We ran modified Tersoff (force field) on hexagonal diamond Si (under uniaxial strain of -0.5% in the [1-100] direction) and found that its energy relative to the unstrained cell is 0.269 meV/atom and its uniaxial stress, positive in tension is -0.865 GPa. We ran PET-OMAD-S (machine-learned potential) on WGeSi in Cmcm (+2% biaxial strain in the (010) plane, other dimensions held) and found that its energy relative to the unstrained cell is 16.24 meV/atom and its mean in-plane stress, positive in tension is 8.770 GPa. We ran PET-OMAD-S (machine-learned potential) on an ultrathin sheet of C (in-plane uniaxial ε = -1%, ⊥ shortest lattice translation) and found that its energy relative to the unstrained cell is 2.753 meV/atom and its uniaxial stress, positive in tension is -3.380 N/m. When HfSnO4 in Cmmm, No. 65 (under uniaxial strain of +2% in the [010] direction) is calculated with MACE-MPA-0 (machine-learned potential), the energy relative to the unstrained cell is 5.376 meV/atom and the uniaxial stress, positive in tension is 6.693 GPa. We ran PBE+D3(BJ) on Ta2MoReS8 in Cm, No. 8 (ε_biax = +1.2% in the (100) plane) and found that its energy relative to the unstrained cell is 3.741 meV/atom and its mean in-plane stress, positive in tension is 3.024 GPa. We ran SevenNet-0 (machine-learned potential) on WMoSi4 in P2, No. 3 (ε_biax = +1.6% in the (010) plane) and found that its energy relative to the unstrained cell is 4.778 meV/atom and its mean in-plane stress, positive in tension is 3.461 GPa. When HgCdSeTe in Pmm2, No. 25 (ε_biax = -4.5% in the (010) plane) is calculated with r2SCAN, the energy relative to the unstrained cell is 28.13 meV/atom and the mean in-plane stress, positive in tension is -3.001 GPa. When La3Ag3Si2Ge in P-6, No. 174 (ε_biax = -1% in the (0001) plane) is calculated with PBEsol, the energy relative to the unstrained cell is 1.694 meV/atom and the mean in-plane stress, positive in tension is -1.091 GPa. When InBr in Cmcm, No. 63 (under uniaxial strain of -2% in the [100] direction) is calculated with LDA, the energy relative to the unstrained cell is 0.684 meV/atom and the uniaxial stress, positive in tension is -0.320 GPa. We ran PBEsol on SnSi6Ge7 in R3m, No. 160 (under uniaxial strain of -1% in the [0001] direction) and found that its energy relative to the unstrained cell is 1.086 meV/atom and its uniaxial stress, positive in tension is -1.456 GPa. When TlSe-type TlInS2 in I4/mcm (+1.5% shear strain between [001] and [100]) is calculated with PBEsol, the energy relative to the unstrained cell is 0.186 meV/atom and the shear stress is 0.162 GPa. We ran PET-OMAD-S+D3(BJ) (machine-learned potential) on WMo2Si6 in C222 (-0.8% uniaxial strain along [010]) and found that its energy relative to the unstrained cell is 0.954 meV/atom and its uniaxial stress, positive in tension is -3.091 GPa. We ran PET-OMat-S (machine-learned potential) on Ge2BiSbTeSe4 in Cm (-3.6% biaxial strain in the (100) plane) and found that its energy relative to the unstrained cell is 18.15 meV/atom and its mean in-plane stress, positive in tension is -2.947 GPa. When TiN (under uniaxial strain of -3% in the [001] direction) is calculated with GFN1-xTB (tight binding), the energy relative to the unstrained cell is 6.982 meV/atom and the uniaxial stress, positive in tension is -8.707 GPa. When Ga3Al2InN3P3 in P31m, No. 157 (ε_biax = +1.5% in the (11-20) plane) is calculated with PBE, the energy relative to the unstrained cell is 3.787 meV/atom and the mean in-plane stress, positive in tension is 2.596 GPa. We ran PET-OMat-S (machine-learned potential) on an ultrathin sheet of MoO3 (biaxial strain ε_∥ = +1%) and found that its energy relative to the unstrained cell is 1.605 meV/atom and its mean in-plane stress, positive in tension is 1.368 N/m.